Crystal & Space group & Functional & Result \\
\hline
CaMg2SbAs & P3m1 & r2SCAN+rVV10 & average vibrational frequency of the calcium atoms 154 1/cm; average vibrational frequency of the magnesium atoms 232 1/cm; average vibrational frequency of the antimony atoms 112 1/cm; average vibrational frequency of the arsenic atoms 139 1/cm \\
Re$_{3}$As$_{7}$ & Im$\bar{3}$m & DFT (r2SCAN) & average vibrational frequency of the rhenium atoms 142 1/cm; average vibrational frequency of the arsenic atoms 194 1/cm \\
MnMoO3(SeO3)·H2O & P-1 & r2SCAN+U & average vibrational frequency of the manganese atoms 174 1/cm; average vibrational frequency of the molybdenum atoms 277 1/cm; average vibrational frequency of the hydrogen atoms 1657 1/cm; average vibrational frequency of the selenium atoms 252 1/cm; average vibrational frequency of the oxygen atoms 429 1/cm \\
hexagonal gadolinium(III) hydroxide & - & DFT (r2SCAN) & average vibrational frequency of the gadolinium atoms 132 1/cm; average vibrational frequency of the oxygen atoms 384 1/cm; average vibrational frequency of the hydrogen atoms 1600 1/cm \\
Cu$_{2}$HgIn$_{2}$S$_{5}$ & Cm & DFT (r2SCAN) & average phonon frequency 179 1/cm; Θ$_{D}$ from the first moment of the phonon DOS 343 K; largest phonon band gap 51 1/cm; vibrational energy at 0 K 33.3 meV/atom; constant-volume specific heat capacity at 298 K 0.321 kJ/(kg K) \\
NiCoMnF$_{6}$ & P4$_{2}$nm & r2SCAN+U & average vibrational frequency of the nickel atoms 233 1/cm; average vibrational frequency of the cobalt atoms 219 1/cm; average vibrational frequency of the manganese atoms 207 1/cm; average vibrational frequency of the fluorine atoms 291 1/cm \\
MgSiAsP & Cc & DFT (r2SCAN) & average vibrational frequency of the magnesium atoms 242 1/cm; average vibrational frequency of the silicon atoms 345 1/cm; average vibrational frequency of the arsenic atoms 169 1/cm; average vibrational frequency of the phosphorus atoms 291 1/cm \\
Cd$_{2}$FeGeO$_{4}$ & P1 & r2SCAN+U & average vibrational frequency of the cadmium atoms 99 1/cm; average vibrational frequency of the iron atoms 174 1/cm; average vibrational frequency of the germanium atoms 282 1/cm; average vibrational frequency of the oxygen atoms 397 1/cm \\
MgCoCr4O8 & F-43m & r2SCAN+U & average vibrational frequency of the magnesium atoms 350 1/cm; average vibrational frequency of the cobalt atoms 216 1/cm; average vibrational frequency of the chromium atoms 324 1/cm; average vibrational frequency of the oxygen atoms 491 1/cm \\
InSbSe & Cm & r2SCAN+rVV10 & average vibrational frequency of the indium atoms 114 1/cm; average vibrational frequency of the antimony atoms 119 1/cm; average vibrational frequency of the selenium atoms 128 1/cm \\
Sr$_{2}$CaP$_{2}$ & Cmc2$_{1}$ & r2SCAN+rVV10 & average vibrational frequency of the strontium atoms 103 1/cm; average vibrational frequency of the calcium atoms 201 1/cm; average vibrational frequency of the phosphorus atoms 206 1/cm \\
kröhnkite-type Na$_{2}$Cd(SO$_{4}$)$_{2}$·2H$_{2}$O & - & DFT (r2SCAN) & average vibrational frequency of the sodium atoms 150 1/cm; average vibrational frequency of the cadmium atoms 118 1/cm; average vibrational frequency of the hydrogen atoms 1697 1/cm; average vibrational frequency of the sulfur atoms 676 1/cm; average vibrational frequency of the oxygen atoms 482 1/cm \\